Crystal & Symmetry & System & Functional & Remark & Result & experimental value \\
\hline
CdIn2S4 & No. 121 & - & PBEsol & without LO-TO splitting & top optical phonon 322 cm-1 & CdIn2S4 (spinel, Fd-3m): highest zone-centre phonon 366 cm⁻¹ (single crystal, Raman, A1g mode) \\
MgIn2GeN4 & No. 121 & under biaxial strain of -1.5% in the (100) plane & LDA & - & volume 13.2 Å³/atom & - \\
CsYIn2I4Br2 & No. 1 & -1% uniaxial deformation along [001] & PBEsol & - & energy relative to the unstrained cell 0.068 meV/atom; uniaxial stress, positive in tension -0.043 GPa & - \\
PbZn4SSe4 & R3m & on the lattice of CdZn4SSe4 & MACE-MPA-0 (machine-learned potential) & without LO-TO splitting & top optical phonon 317 cm-1 & - \\
CaHgBr2 & No. 166 & - & r²SCAN & - & density 4.528 g/cm³; mean distance to the nearest neighbour 3.179 Å; lattice constant a 4.209 Å; lattice constant c 28.71 Å; mean distance from the Br site to its 3 nearest neighbours 2.898 Å & - \\
Cu3TaS2Te2 & No. 35 & +1.5% uniaxial deformation along [010] & PBEsol & - & calculated band gap 1.13 eV & - \\
WAg2Ni & No. 47 & - & HSEsol+SOC & - & volume 14.7 Å³/atom & - \\
Ba2SrB2O6 & No. 166 & - & LDA & - & elastic Debye temperature 361.8 K & - \\
ordered Ba0.75Ca0.25Te & No. 65 & under biaxial strain of +2% in the (001) plane & PET-MAD-S 1.6+D3(BJ) (machine-learned potential) & - & energy relative to the unstrained cell 6.336 meV/atom; mean in-plane stress, positive in tension 1.206 GPa & - \\
HfTi2Ru3 & No. 123 & - & HSE06 & without LO-TO splitting & top optical phonon 383 cm-1 & - \\
KH2I & Pmmn & - & EV93 & - & mean electron mass 0.57 m_e & - \\
SrCaMgS3 & C2/c & - & AK13 & - & mean electron mass 0.58 m_e & - \\
Ga2S2Te & I41md & - & r²SCAN & - & elastic constant C44 24.76 GPa; Poisson's ratio (Hill average) 0.198; longitudinal speed of sound in a polycrystal 3.783 km/s; transverse speed of sound in a polycrystal 2.321 km/s; elastic Debye temperature 257.6 K & - \\
CaYPd4Zn2 & No. 187 & - & r²SCAN & - & phonon-limited resistivity at 300 K 12.1 μΩ cm & - \\
Ga3Al2Bi2Sb3 & No. 5 & - & HSE06 & - & mean electron mass 0.02 m_e & - \\
Hf3PbC & No. 63 & - & r²SCAN & without LO-TO splitting & top optical phonon 591 cm-1 & - \\
CdHg2Zn2Se5 & No. 160 & under biaxial strain of +1.2% in the (0001) plane & r²SCAN & - & volume 27.0 Å³/atom & - \\
Sc2NiGa & No. 123 & - & HSE06 & - & calculated band gap 0.00 eV & - \\
LaMgNi2Ga2 & No. 12 & - & HSE12s & - & density of states within about 0.4 eV of the Fermi level 0.494 states/eV per atom & - \\
ScInSb2S6 & No. 160 & under biaxial strain of +3% in the (0001) plane & rVV10 & - & energy relative to the unstrained cell 14.88 meV/atom; mean in-plane stress, positive in tension 3.223 GPa & - \\
Ga4N2AsSb & Pmm2 & - & HSE06 & - & density of states within about 0.4 eV of the Fermi level 0.136 states/eV per atom; highest zone-centre vibration of the computed cell 638.7 cm⁻¹ & - \\
ScRhFeCd & No. 216 & - & r2SCAN+rVV10 & - & density of states within about 0.2 eV of the Fermi level 1.387 states/eV per atom; mean Fermi velocity 1.838 10⁵ m/s; spin polarisation near the Fermi level -64.81 %; largest spin moment on one atom 2.944 μB & - \\
CO2 & R-3c & - & optPBE-vdW & - & lowest optical phonon at the zone centre (negative if imaginary) 28.57 cm⁻¹ & - \\
HfSnS2Te2 & No. 156 & +1% uniaxial deformation along [11-20] & HSE06+D3(BJ) & - & calculated band gap 0.00 eV & - \\